{"compound": "amorphous HfO2 with 6.7 OH per nm²", "system": "1,2,4-triazole adsorbed, 1.19 nm² cell", "method": "HSE06-D3(BJ)//r2SCAN+rVV10", "remark": "not checked against measurements; one patch of a glass that a learned potential made", "ΔE_ads for the molecularly adsorbed state (negative = stable) [eV]": -1.51}